DFT results

formula	symmetry	case	functional	computed bandgap [eV]
NaLuO2	P63/mmc	-	DSH	7.0
Heusler FeCo2Ge	Fm-3m	uniaxial strain ∥ [111]: +1.6%	DFT (LDA)	0.0